Simulation summary

| formula | space group | method | remark | formation energy [eV atom⁻¹] |
|---|---|---|---|---|
| Hf$_2$NbBi | P4/mmm, #123 | rVV10 | - | -0.06 |
| SrMg5Sb4 | P-3m1 | r2SCAN+rVV10 | doubtful: it includes the strain energy of another functional's geometry | -0.69 |
| Nb2WMoC4 | Cm | HSE06 | - | -0.19 |
| LaTaSi | P4/nmm, #129 | HSE06 | doubtful: it includes the strain energy of another functional's geometry | -0.61 |
| Cs3RbSe2 | P-4m2 | PET-OMAD-S (machine-learned potential) | - | -1.08 |
| Mo2TaNbC4 | Pmmm | PET-OMAD-S (machine-learned potential) | - | -0.27 |
| ScHfS | P4/nmm | PBEsol | - | -1.25 |
| ScIrCu | Cmcm | r²SCAN | - | -0.60 |